- CoF6LiMgNa (R3): DFT-PBEsol total magnetic moment per atom 0.30 Bohr magnetons per atom